[DFT (PBEsol)] rubidium potassium zinc oxide (RbKZnO2) (I4mm, no. 107) (remark: without LO-TO splitting): highest-frequency Γ mode without LO–TO splitting = 756 cm^-1